Simulation summary

Crystal  Symmetry  System  Theory  Remark  Result  expt.
AgInOSe  No. 24  substitutional mercury impurity at the indium site, doped with 25% mercury  GGA-PBE  -  DOS near EF (about ±0.4 eV) 0.310 states/eV per atom  -
θ-Al2Cu (101)  No. 140  5.6-Å-thick slab  DFT-LDA  -  work function φ 4.6 eV  -
wurtzite CdTe  P63mc  (11-20) surface, 9.3 Å film  GGA-PBE  -  valence band maximum below the vacuum level 5.4 eV  CdTe (F-43m): ionisation energy 5.8 eV
SnSiO4  I41/amd  (110) surface, 9.3 Å film  PET-MAD-S 1.6 (machine-learned potential)  -  surface formation energy 1.3 J/m^2  -
Ba2PtH6  No. 64  -  r²SCAN  doubtful: it includes the strain energy of another functional's geometry  E_form -0.6 eV per atom  -
Li9Al4  No. 2  -  PET-MAD-S 1.6 (machine-learned potential)  -  E_form -0.2 eV per atom  -
InAlPAs (11-20)  No. 160  4.1-Å-thick slab  RPBE  -  EA 3.5 eV  -
Ge2SSe  -  sheet  GGA-PBEsol  -  valence band maximum below the vacuum level 4.7 eV  -
ZrSn2S5Se  No. 156  substitutional phosphorus impurity at the selenium site, 1 of 4 replaced  PBE+D3(BJ)  doubtful: the moment doesn't fit the electron count, so bands are partly filled on this k-mesh  calculated largest eigenvalue gap in the neighborhood of the Fermi level 0.232 eV; calculated occupied-unoccupied gap 0.000 eV  -
GeSb2Se4  -  substitutional arsenic impurity at the selenium site (next to 3 Sb) in a sheet, in-plane strain εxx = εyy = +2.4%, 6.25% As  HSE  doubtful  work function φ 6.1 eV  -
Cs2AgVO4  No. 36  -  r2SCAN+rVV10  -  hole effective mass (harmonic mean over directions) 4.361 m0  -
HfO2  No. 137  substitutional zirconium impurity at the hafnium site, 1 of 8 replaced  GGA-PBE  -  lattice parameter a 3.593 Å; c 5.235 Å; mean distance between the dopant and its 4 nearest neighbours 2.081 Å; relative variation of the volume per atom 0.358 %  -
MgCd3HgTe5  Imm2  (100) surface, 9.4 Å film  GGA-PBE  -  surface formation energy 0.2 J/m^2  -
CdMg3O4 (010)  No. 8  5.1-Å-thick slab  GGA-PBE  -  mean nearest-neighbour distance 1.962 Å; geometric slab thickness excluding atomic radii 3.624 Å; smallest interatomic separation 1.904 Å  -
In2AlAs3  I-4m2  (100) surface, 6.3 Å film  GGA-PBEsol  -  calculated lowest direct band-gap energy E_dir 0.729 eV  -
rock salt RbCl  No. 225  neutral missing chlorine atom, 32-atom simulation cell  GGA-PBEsol  -  mean radial shift ⟨Δr⟩ of the defect's first neighbours (negative if inward) 0.034 Å; largest host-atom relaxation distance 0.034 Å  -